First-principles data

## CsLa₃CBr₆ [No. 12]
HSE06 results
computed min. direct gap: 0.98 eV
bandgap calculated with spin–orbit coupling (SOC): 0.87 eV

## Cs₂NpO₄ [No. 139]
r²SCAN shifted to the HSE06 gap results
direct absorption onset at α = 1 μm⁻¹: 4.04 eV
computed onset–gap separation (E_onset − E_gap): 0.72 eV
direct absorption onset at α = 10 μm⁻¹: 4.11 eV
coefficient of direct absorption for 589 nm light: 0.00 per μm
maximum theoretical PV efficiency for a 0.5-micrometer-thick absorber (direct absorption only): 0.0 %

## Sr2CrHfO6 [I4/m]
HSE06 results
computed energy gap: 1.95 eV

## ErNiGa [No. 62]
r2SCAN results
real part ε_1 of the complex permittivity for 633 nm light: -2.8
imaginary permittivity ε″ at 633 nm: 19

## Ba3SbAs [P21/c]
r²SCAN+rVV10 results
formation enthalpy: -1.30 eV atom⁻¹

## LiScGeS₃ [No. 11]
HSE06 results
computed min. direct gap: 1.92 eV
bandgap calculated with spin–orbit coupling (SOC): 1.83 eV

## C₇H₁₇NO₇S [No. 2]
r²SCAN+rVV10 results
mean Bader atomic volume of carbon: 7.1 Å3
mean Bader atomic volume of hydrogen: 4.5 Å3
mean Bader atomic volume of oxygen: 15.9 Å3
mean Bader atomic volume of nitrogen: 9.6 Å3
mean Bader atomic volume of sulfur: 5.1 Å3

## K2SnCl2F4 [I4/mmm]
r2SCAN results
conduction-band effective mass parallel to the ab plane: 0.89 m₀
electron effective mass along c: 0.49 m₀

## K2FeC4O4 [Fddd]
r2SCAN results
a-axis electron effective mass: 4.0 m₀
electron effective mass along c: 5.1 m₀
electron effective mass along b: 15 m₀

## BaSrPtO₄ [No. 107]
r2SCAN results
Pugh ratio (K/G): 1.98
longitudinal sound velocity: 5.27 km/s
v_t: 2.90 km/s
Debye velocity: 3.23 km/s
Debye temperature: 391 K
minimum lattice thermal conductivity κ_min: 1.0 W/(m·K)

## SrMn₂AsN₂ [No. 2]
r2SCAN results
formation enthalpy: -0.61 eV atom⁻¹

## Ba₂MgGa₃Ge₄ [No. 115]
r2SCAN results
optical reflectivity R at 450 nm: 56 %
optical reflectivity R at 550 nm: 52 %
optical reflectivity R at 633 nm: 50 %
optical reflectivity R at 650 nm: 49 %